the reaction cyclo[C(C(CH3)2)CHCHC(CH3)CHCH]* → cyclo[C(C(CH2)(CH3))CHCHC(CH3)CHCH]* + H* on Ru(10-11); rev-vdW-DF2; C-H distance in the transition state (breaking bond) 1.44 Å; magnitude of the transition state's imaginary frequency (rigid slab) 680 cm-1; net Bader charge on the adsorbate in the transition state -0.50 e; zero-point correction to the forward barrier -0.14 eV
reaction CH$_{2}$CHCCH$_{2}$* + O* → CH$_{2}$CHCCH* + OH* on the Ir(211) surface; rev-vdW-DF2 (remark: a much lower path may exist); C-H distance in the transition state (breaking bond) 1.30 Å; H-O distance in the transition state (forming bond) 1.30 Å; magnitude of the transition state's imaginary frequency (rigid slab) 1157 cm-1; net Bader charge on the adsorbate in the transition state -0.91 e; zero-point correction to the forward barrier -0.18 eV
decomposition of surface-bound CH$_{2}$CH$_{2}$CHC to surface-bound CHCH$_{2}$CHC and hydrogen adatom on Rh(211); rev-vdW-DF2; C-H distance in the transition state (breaking bond) 1.63 Å; magnitude of the transition state's imaginary frequency (rigid slab) 789 cm-1; net Bader charge on the adsorbate in the transition state -0.43 e; zero-point correction to the forward barrier -0.14 eV
cyclo[C(CHCH$_{2}$)CHCHCHCHCH]* + * → cyclo[C(CHCH)CHCHCHCHCH]* + H* over Mo(321); rev-vdW-DF2; C-H distance in the transition state (breaking bond) 1.72 Å; magnitude of the transition state's imaginary frequency (rigid slab) 919 cm-1; net Bader charge on the adsorbate in the transition state -1.94 e; zero-point correction to the forward barrier -0.21 eV